Computed values

| Crystal | System | Functional | Remark | Mixing energy relative to isostructural BN and AlN sheets [meV atom⁻¹] |
|---|---|---|---|---|
| AlB3N4 | ultrathin sheet | DFT (LDA) | doubtful: the cell and its end members may not have kept one structure | 265.1 |
| Al3BN4 | sheet | PET-OMAD-S (machine-learned potential) | doubtful: the cell and its end members may not have kept one structure | 187.2 |